Simulation summary

When Co substituting for Si at the coincidence interface of B20 CoSi(001) with Ta-terminated WC-type TaN(0001) (Si-site antisite 1.0 Å from the interface, one per 1.54 nm², 8:21 cell match, 0° rotation, TaN strain -0.5% and -1.5%) is calculated with r²SCAN (remark: not checked against measurements; an idealized interface, with no sites tried inside the TaN; the host has moments that may be an artifact; the interface was relaxed in a higher electronic state), the segregation energy from a substitutional site in bulk CoSi (negative if bound) is -0.98 eV.

When S substituting for Si at the coincidence interface of B20 CoSi(001) with Ru(0001) (one solute per 0.96 nm² of interface, lattice-matched at 5:15 surface cells with a 11.6° twist, mismatch strain of 2.5% and -1.4% taken up by Ru) is calculated with r²SCAN (remark: not checked against measurements; an idealized interface, with no sites tried inside the Ru; the host has moments that may be an artifact; the interface was relaxed in a higher electronic state), the segregation energy from a substitutional site in bulk CoSi (negative if bound) (most stable site) is -1.20 eV.